Calculated properties

According to r2SCAN, the (011) orthorhombic Sn2Ta surface in Fddd, No. 70 (Sn termination above Ta) has an outer atoms move out from slab middle (Sn) of -0.07 Å.